{"formula": "Ir", "sg": "Fm-3m", "case": "solute W on the (111) surface, unreconstructed, with the B step (close-packed, with a triangular microfacet), on the vicinal (332) surface with terraces 12.5 Å wide, one W per 8.1 Å of step, with W in place of a top-layer Ir atom in the terrace's middle", "xc": "r2SCAN+rVV10 on rescaled PBEsol geometries", "W site moment, m(W) [μ_B]": 0.0}
{"formula": "Ti₂AlC", "sg": "P6₃/mmc", "case": "one added atom of tungsten, kick-out configuration on an Ti site", "xc": "r2SCAN", "W site moment, m(W) [μ_B]": 0.06, "relaxation volume ΔV_rel [Å3]": 11.6, "minimum W-C distance [Å]": 2.08, "minimum W-Ti distance [Å]": 2.62}